Calculated properties

r2SCAN+D3(BJ) predicts that I substituting for S in orthorhombic SiS2 [Ibam] (1 in 24) has a M_tot per cell of 1 Bohr magnetons and a maximum local spin moment of 0.149 Bohr magnetons.
LDA predicts that tetragonal CoFeCaC2 (100) [I-4m2] (6.8 Å thick film) (remark: doubtful: it includes the strain energy of another functional's geometry) has a surface energy σ of 2.55 J/m^2.
r²SCAN predicts that a film, in (11-20) orientation, of Sn2SrGe2 (thickness t ≈ 10 Å (ordered-cell indices), In substitution at the outermost Sn sites) has a N(E) within ~0.2 eV of EF of 0.412 states/eV per atom.
r²SCAN predicts that monoclinic Zr3Hf2YN6 (100) [C2/m] (13.7 Å thick film) has a work function φ of 2.16 eV.
sX-LDA gives the neutral H_i defect in α-NiK3O2 (simulation box of 24 atoms) (remark: doubtful) a calculated largest eigenvalue gap in the neighborhood of the Fermi level of 1.297 eV.
r2SCAN+SOC predicts that trigonal ThNa2As2 (10-11) [P-3m1] (17.2 Å thick film) has a conduction band minimum below the vacuum level of 4.14 eV.
HISS predicts that a nanosheet of monoclinic ordered InSe0.75S0.25 [Pm] (layer number N = 1) has a calculated smallest direct gap of 2.810 eV.
r²SCAN gives the neutral v_O defect (next to 1 Bi, 1 Ir and 1 Sc) in orthorhombic BiIrSc2O8 [Cmmm] (simulation box of 24 atoms) (remark: not the ground state) a maximum local spin moment of 0.948 Bohr magnetons.